Computed values

Q: What does r2SCAN+rVV10 give for a film of rhombohedral RbLuSe₂(101̄4) on orthorhombic CuSbS₂(001)?
A: The work of separation is 0.462 J/m², the shortest distance across is 2.43 Å and the interface dipole is -0.399 eV.

Q: What does HSEsol give for Tl2Ge2O7 (space group P21/c)?
A: The energy of formation is -1.27 eV per atom.

Q: What does r2SCAN+rVV10 with HSE06 band edges give for the cubic SrCl₂(111)/hexagonal InN(112̄0) heterointerface?
A: The valence offset (film less substrate) is -2.07 eV and the conduction offset (film less substrate) is 3.89 eV.

Task: estimate the hybrid DFT (HSE06) result for HgZnSnO₄ (space group P4₁22).
Answer: calculated band gap 1.78 eV